1. ZrTiCl4F2 in I4/mmm: r²SCAN (remark: doubtful: the cell and its end members may not have kept one structure) energy of mixing from ZrTiF6 and ZrTiCl6 in the Fm-3m structure -26.89 meV/atom
2. tetragonal ZrTiCl5F in I4mm: PBEsol (remark: not the ground state; doubtful: the cell and its end members may not have kept one structure) energy of mixing from ZrTiF6 and ZrTiCl6 in the Fm-3m structure 26.87 meV/atom
3. ZrTiClF5 in I4mm: r²SCAN (remark: not the ground state; doubtful: the cell and its end members may not have kept one structure) energy of mixing from ZrTiF6 and ZrTiCl6 in the Fm-3m structure -3.137 meV/atom